{"compound": "reconstructed bare β-Si3N4(0001)", "system": "one impact of a neutral 75 eV Ar atom, normal incidence, aimed 0.1 Å from the highest Si atom, along a line passing 0.10 Å from Si 0.6 Å below the top and 1.66 Å from N at the top, slab at 0 K, depths measured down from the host's highest atom, negative above it", "method": "r2SCAN molecular dynamics", "remark": "one trajectory, not a mean", "potential energy gain after 254.3 fs [eV]": 18.74}
{"compound": "half-monolayer O on W(110), (2×1) structure with O in threefold-coordinated hollow sites", "system": "recoil ejection of O from the surface, outermost O held by 3 O-W bonds to the surface, knocked at 50° to the outward normal with a random open azimuth, 9.075 eV recoil, single trajectory, 1.13 nm² slab cell, 0 K", "method": "r2SCAN molecular dynamics", "potential energy gain after 8.17 fs [eV]": 2.66, "potential energy gain after 20.85 fs [eV]": 6.03, "potential energy gain after 38.23 fs [eV]": 7.42, "potential energy gain after 60.04 fs [eV]": 7.83, "potential energy gain after 77.02 fs [eV]": 7.58, "potential energy gain after 97.14 fs [eV]": 8.01}